Compound & Case & Theory & Remark & As 3d5/2 core ionization energy (relative to the vacuum level of the surface with no adsorbate, calibrated using one experimental peak) [eV] \\
\hline
bare, unpassivated (110) In$_{0.5}$Ga$_{0.5}$As & surface As atom (bonded to 2 Ga and In, and to Ga of the adsorbate; 0.4 Å below the adsorbate-free surface's top heavy atom) beside reacted GaMe3 (split into C2H6Ga (on As) and CH3 (on Ga)), adsorbed at a surface density of 0.69 × 10¹⁴ per cm² & HSE06 ΔSCF on r2SCAN+rVV10 geometries & its lab check passed, but had no case like this; the alloy is an ordered stand-in; its calibration, in a metal, may not carry over; other products may be lower & 45.73 \\